Computed values

Within vdW-DF-cx, In$_{3}$AlP$_{4}$ in #8 (under uniaxial strain of -0.8% in the [001] direction) is found to have a strain energy of 0.441 meV atom⁻¹ and a uniaxial tensile stress (negative in compression) of -0.715 GPa.
SnGe in #51 (under uniaxial strain of +1.6% in the [100] direction) was studied in LAK, where its cell volume per atom equals 31.1 Å3/atom.
MoWO$_{6}$ in #99 was studied in PBE, where its calculated VBM–CBM gap equals 0.19 eV.
Ta$_{2}$O$_{5}$ in #55 was studied in PBEsol, where its E$_{form}$ equals -2.81 eV atom⁻¹. In experiments on Ta2O5 (phase not stated), the formation enthalpy is -2050 kJ/mol, or -3.04 eV/atom (293 K).
AgCu$_{7}$O$_{4}$ in #166 (under uniaxial strain of -3% in the [1$\bar{1}$00] direction) was studied in PBE, where its ⟨ε$_{⊥}$⟩ equals 1.452 %.
Within r2SCAN, Al$_{6}$PAs$_{3}$Sb$_{2}$ in #156 is found to have an E$_{form}$ of -0.18 eV atom⁻¹.
Within PBEsol, KCo$_{2}$Hg$_{9}$ in #191 is found to have a density of states within about 0.4 eV of the Fermi energy of 0.716 states/eV per atom, a degree of spin polarisation around E$_{F}$ of -56.34 % and a maximum local spin moment of 1.364 Bohr magnetons.
Within PBE, YScO3 in I4/mcm is found to have an E$_{form}$ of -3.34 eV atom⁻¹.
AlGaAs$_{2}$ in #156 (using the AlGaP$_{2}$ cell parameters) was studied in GLLB-SC, where its calculated minimum direct band gap equals 2.152 eV.
Cd$_{3}$HgTe$_{4}$ in #8 (-1% biaxial strain parallel to (010)) was studied in PET-OMAD-S (machine-learned potential), where its cell volume per atom equals 34.0 Å3/atom.
LaYAl2O6 in R32 (+3.6% uniaxial strain along [11-20]) was studied in r2SCAN (remark: doubtful: the cells may differ in a second way, such as a distortion that only some of them made, so their differences needn't come from the stated change), where its calculated minimum direct band gap equals 4.864 eV.
HfCoNi2Si4 in Pm was studied in PBEsol, where its unit-cell edge length a equals 5.251 Å, its lattice parameter b equals 3.658 Å, its lattice parameter c equals 5.469 Å, its crystal density equals 7.550 g/cm3, its average distance from each atom to its closest neighbor equals 2.319 Å and its conventional unit cell angle β equals 102.0 °.
TiBiFe2O6 in R3, no. 146 was studied in PET-OMat-S (machine-learned potential) (remark: not the ground state), where its cell volume per atom equals 12.2 Å3/atom.
GaAlP$_{2}$ in #115 was studied in LDA, where its cell volume per atom equals 19.9 Å3/atom.
In$_{2}$Ga$_{2}$P$_{3}$As in #6 (using the In$_{2}$Al$_{2}$P$_{3}$As cell parameters) was studied in PBEsol, where its average distance from each atom to its closest neighbor equals 2.430 Å and its average nearest-neighbor distance at the 4-coordinate Ga site equals 2.428 Å.
Within HSE06, Na2FeO4 in Cmcm is found to have a calculated VBM–CBM gap of 2.86 eV.